DFT results

single silver adatom at an A-type step, with its square microfacet, on Au(111); transition-state theory on PBEsol with r2SCAN+rVV10's prefactor (remark: the same calculation in r2SCAN+rVV10 missed its lab check on barriers; only a scale, as the barrier is under 3 kT); adatom jump rate per path on the terrace at 250 °C 1.1e+11 s⁻¹; adatom jump rate per path on the terrace at 400 °C 1.9e+11 s⁻¹